Simulation summary

compound; theory; electrons per atom (filled shells, Sc 3d); band centre from the valence band top (filled shells, Sc 3d) [eV]; electrons per atom (filled shells, Ge 4s); band centre from the valence band top (filled shells, Ge 4s) [eV]; electrons per atom (filled shells, Ge 4p); band centre from the valence band top (filled shells, Ge 4p) [eV]
olivine-type ScLiGeO4; r²SCAN; 1.1; -2.44; 0.5; -6.36; 1.0; -3.61